Crystal & Case & Method & Remark & Total electron ionization (EI) cross-section maximum [Å²] \\
\hline
gaseous SeOF3 & name: trifluorooxoselenium & binary-encounter-Bethe (BEB) theory on Hartree-Fock orbitals with an ωB97M-V threshold & this method missed its lab check & 6.63 \\
gaseous GaBr3(NHMe2) & name: tribromo(dimethylamine)gallium & binary-encounter-Bethe (BEB) theory on G0W0 levels//ωB97X-D3(BJ) & this method missed its lab check & 23.9 \\